We ran HSE06 on Si substituting for Sb (next to 3 Al and 1 Ga) in Al5Ga3As6Sb2 in Cm (1 in 6) and found that its calculated energy gap between occupied and unoccupied states is 0.000 eV.